Calculated properties

| formula | symmetry | case | functional | remark | result |
|---|---|---|---|---|---|
| MgInAlO4 | R3m | at 1.5 GPa | DFT (PBEsol) | - | hole conductivity effective mass (directional harmonic mean) 2.507 m0 |
| AsCd2I | #187 | - | DFT-LDA | - | D(E) averaged from about 0.2 eV below to about 0.2 eV above EF 0.253 states/eV per atom; ⟨vF⟩ 5.349 10⁵ m/s |
| LaO6TaV | #149 | - | DFT (r2SCAN) | doubtful: it includes the strain energy of another functional's geometry | E_f -3.21 eV atom⁻¹ |
| MnSnN2 | P3m1 | -0.75% biaxial strain in the (0001) plane | rev-vdW-DF2 | - | lattice parameter a 3.126 angstrom; cell parameter along the c axis 6.865 angstrom; ρ 5.764 g/cm³; average nearest-neighbor distance ⟨dNN⟩ 1.924 angstrom; smallest first-neighbour distance of nitrogen 1.818 angstrom; longest N–neighbour distance in the first coordination sphere 1.862 angstrom |